Computed values

| formula | case | theory | result |
|---|---|---|---|
| alpha-GaN | lithium at the gallium position neighboring manganese at the gallium position, charge 0, spin 1, about Cs symmetry, nucleus: Ga with 4 N at 1.92 to 2.00 Å, 3.18 Å from the atom with the most spin, mean of 2 alike | HSE | e²qQ/h for ⁶⁹Ga 25.6 MHz; electric field gradient asymmetry parameter 0.21; spin density integrated over the atom's Voronoi cell 0.010 electrons; integrated s spin density inside the atomic PAW sphere 0.004 electrons; p-orbital spin population in the atom's PAW sphere 0.007 electrons |
| monoclinic Ga2O3 | germanium at the gallium position neighboring zinc at the gallium position, charge +1, spin 1/2, on the Ga site with 4 O at a mean 1.84 Å and the Ga site with 4 O at a mean 1.84 Å, about C1 symmetry, nucleus: Ga with 4 O at 1.81 to 1.91 Å, 1.91 Å from the atom with the most spin | DD-PBE0 on HSE06 geometries | e²qQ/h for ⁶⁹Ga 30.4 MHz; spin density integrated over the atom's Voronoi cell -0.006 electrons |